When YAg4In [Cmmm] is calculated with DFT (LDA), the computed E_g is 0.00 eV.
When GePtO4 [I4_1md] is calculated with DFT-HSE06, the mass per unit volume is 9.145 g/cm3, the average nearest-neighbour interatomic distance is 1.890 Å, the a-axis length is 6.328 Å, the unit-cell parameter c is 6.018 Å and the mean distance between the germanium site and the 6 closest atoms is 1.897 Å.
When Sc3Au2Ga [P4/mmm] is calculated with OFR2, the DOS within ~0.2 eV of E_F is 0.592 states/eV per atom.
We ran DFT-HSE06 on CrCo2Sn [Fm-3m] and found that its magnetic moment is 1.14 Bohr magnetons per atom.
We ran RS-DDH on CClN [I4mm] (at 1.5 GPa) and found that its computed lowest direct bandgap is 8.783 eV.
We ran optB88-vdW on Zn3SnO [Pm-3m] and found that its DOS within ~0.2 eV of E_F is 0.413 states/eV per atom.
When 1T-HfSe2 [P-3m1] (+4.5% uniaxial strain along [1-100]) is calculated with r²SCAN+D3(BJ), the hole conductivity effective mass (directional harmonic mean) is 0.559 m_0 and the uniaxial stress (+ tensile, − compressive) is 5.040 GPa.
We ran DFT-PBEsol on BaSr3O4 [Pm-3m] and found that its electron band mass is 0.50 m_0.
When TaPt3 [I4/mmm] is calculated with DFT-HSE06, the formation enthalpy is -0.84 eV per atom.
When Ti2WCu6 [P6/mmm] (at 4.5 GPa) is calculated with DFT-r2SCAN, the a-axis length is 7.237 Å, the unit-cell parameter c is 2.504 Å, the mass per unit volume is 9.664 g/cm3, the average nearest-neighbour interatomic distance is 2.441 Å and the mean distance between the tungsten site and the 14 closest atoms is 2.686 Å.
When Mg4La2PtCd [Amm2] is calculated with WC, the computed E_g is 0.00 eV.
We ran LAK on Hf2TlC [P6_3/mmc] and found that its DOS within ~0.2 eV of E_F is 0.221 states/eV per atom.
We ran DFT-r2SCAN on InIrF6 [R-3] and found that its formation enthalpy is -2.14 eV per atom.
We ran SevenNet-0 (machine-learned potential) on Ba4NiTaO8 [Cmmm] (remark: without LO-TO splitting) and found that its maximum zone-center phonon frequency (no LO-TO splitting) is 716 1/cm.
When EuHg [Pm-3m] (started as CsCl type) is calculated with DFT-r2SCAN, the formation enthalpy is -0.64 eV per atom.
We ran DFT-PBEsol on Ta8Pb [I4/mmm] and found that its volume is 18.3 Å³/atom.